Simulation summary

| formula | symmetry | case | method | remark | result |
|---|---|---|---|---|---|
| La$_2$Rh$_3$Zn | R$\bar{3}$m | neutral $\mathrm{Zn_{Rh}}$ center, supercell size: 24 atoms, reference: pure elements | hybrid DFT (HSE06) | doubtful: it includes the strain energy of another functional's geometry | formation energy 0.89 eV |
| CaPtSiGe$_2$ | I4mm | $\mathrm{Cd_{Ca}}$ center, 1 out of 5 | DFT (r2SCAN) | - | substitutional energy 3.32 eV |